First-principles data

Calculations on gaseous SbH2⁻ (singlet, anion of: antimony dihydride) with ωB97X-D3(BJ) yield a Sb–H distance (center to ligand) of 1.721 Å and a H-Sb-H bond angle of 91 degrees.